MS2 run on ordered CdS0.5Se0.5 in P4/mmm, S-site As (As_S), with 25% arsenic (remark: doubtful) finished: electronic density of states near the Fermi level (within about 0.4 eV) = 0.273 states/eV per atom